First-principles data

| formula | symmetry | system | theory | remark | result | experimental value |
|---|---|---|---|---|---|---|
| In₆Se₃S₂ | C2/m | V_Se× defect (6-fold site), pure-element reservoirs, 33-atom supercell | DFT-HSE06 | doubtful: it includes the strain energy of another functional's geometry | energy of formation 2.47 eV | - |
| hafnium platinum sulfide (HfPt₃S₈) | C2/m | nanosheet, thickness 1 layer | HSE06+D3 | - | EA 4.83 eV | - |
| intermetallic Fe₂Co₅RuGa₈ | I4/mmm | - | PBEsol+DMFT | - | largest long-lived d-shell local moment in the paramagnetic state 1.500 Bohr magnetons; largest instantaneous d-electron local moment 2.147 Bohr magnetons; quasiparticle mass renormalization 2.876 | - |
| intermetallic HfMo₂ | Fd3̄m | - | DFT-r2SCAN | - | lattice constant a 7.545 Å | a = 7.56 Å (C15 Cu2Mg type) |
| hafnium tantalum carbide (HfTa₅C₆) | P3̄m1 | Ta_Hf× defect, supercell of 48 atoms | DFT-r2SCAN | - | average outward displacement of the defect's nearest neighbors -0.036 Å; largest displacement magnitude among host-lattice atoms 0.037 Å | - |
| RbAuSe | Cmcm | (100) surface, 13.5 Å film | DFT-HSE06 | - | EA 2.28 eV | - |
| lithium aluminum selenide (110) | I4̄2d | 8.3 Å thin film | DFT-HSE06 | - | γ_surf 0.50 J m⁻² | - |
| scandium zirconium carbide (Sc₂Zr₃C₄) | C2/m | Ta_Zr defect (6-fold site), 1 in every 9 substituted | DFT-HSE06 | - | substitutional energy -0.22 eV | - |
| tantalum tin platinum sulfide (TaSnPtS₆) | P1 | Nb_Ta defect, 1 in every 4 substituted | PBEsol+DMFT | - | largest long-lived d-shell local moment in the paramagnetic state 0.192 Bohr magnetons; largest instantaneous d-electron local moment 1.639 Bohr magnetons | - |
| CoPTe | P213 | (001) surface, 8.6 Å film | DFT-PBEsol | - | EA 4.68 eV | - |
| Rb2TlAs | Amm2 | - | MACE-MPA-0+D3(BJ) (machine-learned potential) | - | volume per atom 38.1 Å³ per atom | - |
| chromium hafnium carbide (Cr₂Hf₂C₃) | R3m | - | SevenNet-l3i5 (machine-learned potential) | doubtful: it relaxed to a cell whose proportions differ from the given one's by over 8% | Voigt–Reuss–Hill shear modulus 89.09 GPa; Young's modulus (Voigt–Reuss–Hill average) 236.2 GPa; elastic constant C11 390.1 GPa; elastic constant C12 212.6 GPa; elastic constant C13 169.4 GPa; elastic constant C33 239.9 GPa | - |